bare (0001)-oriented ruthenium surface, surface Ru atom (bonded to 9 Ru, and to 2 C of the adsorbate; 0.1 Å above the adsorbate-free surface's top heavy atom; one of 2 alike) beside reacted Pt(MeCp)Me3 (split into C2H6Pt (on Ru), C6H7 (on Ru) and CH3 (on Ru)), adsorbed at an areal density of 0.99/nm² | PBEsol ΔSCF on r2SCAN+rVV10 geometries (remark: its lab check passed, but had no case like this; other products may be lower) | Ru 3d5/2 core-level binding energy relative to E_F (calibrated against one experimental peak) 279.72 eV | binding energy offset of the ruthenium 3d5/2 photoemission peak from the substrate's own peak -0.28 eV